Si(100)-2×1 with both atoms of every dimer capped by a single H, reaction Si-H* + SiMe3(NMe2) → Si-SiMe3* + HNMe2 (ligand exchange on a hydrogen-ended surface), cell cross-section 1.18 nm² parallel to the surface by r2SCAN+rVV10 → interatomic distance of the newly created Si-Si bond in the reaction product 2.37 Å